Simulation summary

According to DFT (r2SCAN), KSH (P21/m) has a calculated VBM–CBM gap of 3.88 eV.